DFT results

Be1 C1 N2 [#122], substitutional S impurity at the N site; r2SCAN with HSE06 band edges; ε(+/−) − E_v 2.92 eV; E_c − ε(+/−) 2.88 eV; ε(−/2−) − E_v 5.03 eV; E_c − ε(−/2−) 0.78 eV; ε(2−/3−) − E_v 5.20 eV; E_c − ε(2−/3−) 0.61 eV